Calculated properties

At the SevenNet-0 (machine-learned potential) level, LaBiRuAlO6 (space group R3) (at 3 GPa) (remark: without LO-TO splitting) shows a highest Γ-point phonon frequency of 682 1/cm. At the r²SCAN level, RbScHgBr<sub>6</sub> (space group P312) shows a theoretical lowest direct bandgap of 2.474 eV. According to LDA, Ta<sub>2</sub>VMo<sub>3</sub> (space group P4/mmm) (remark: doubtful: it includes the strain energy of another functional's geometry) has a formation enthalpy of -0.13 eV/atom. According to GGA-PBEsol, NiZnTe (space group F-43m) has a formation enthalpy of -0.21 eV/atom. At the GAM level, HfTa<sub>2</sub> (space group P-62m) shows a formation enthalpy of 0.28 eV/atom. According to r²SCAN, Li2PbSe2 (space group P-3m1) has an average lattice thermal conductivity at 300 K of 1.798 W/mK, a lattice thermal conductivity perpendicular to the c axis at 300 K of 1.722 W/mK, a c-axis lattice thermal conductivity at 300 K of 1.950 W/mK and a mean phonon thermal conductivity κ<sub>ph</sub> at 300 K, excluding phonon-isotope scattering of 1.811 W/mK. According to HSE, ordered SrSe<sub>0.25</sub>S<sub>0.75</sub> (space group Pm-3m) has a theoretical bandgap of 3.36 eV. At the r²SCAN level, Ta<sub>2</sub>HfB<sub>6</sub> (space group P6/mmm) shows a cell volume per atom of 9.3 Å^3/atom. According to DD-RSH-CAM, Na<sub>2</sub>CsNbO<sub>4</sub> (space group I-42m) has a theoretical lowest direct bandgap of 7.601 eV. According to GGA-PBEsol, ordered AlP<sub>0.125</sub>As<sub>0.875</sub> (space group R3m) has a compression modulus of 74 GPa. According to GGA-PBEsol, Hf<sub>2</sub>NbC<sub>3</sub> (space group P-3m1) has a cell volume per atom of 11.8 Å^3/atom. At the r²SCAN level, Ti<sub>4</sub>Fe (space group I4/m) shows a length of lattice vector a of 7.148 angstrom, a length of lattice vector c of 2.999 angstrom, a D<sub>calc</sub> of 5.360 g/cm³, an average nearest-neighbour interatomic distance of 2.551 angstrom, a minimum first-shell coordination distance d<sub>min</sub> of Ti of 2.551 angstrom and a longest Ti–X distance (X = first-shell neighbor) of 2.999 angstrom.